Calculated properties

Ir₂Sb₂SeS in P2₁ | vdW-DF-cx (remark: doubtful: it includes the strain energy of another functional's geometry) | energy of mixing from IrSbSe and IrSbS in the P213 structure 11.83 meV/atom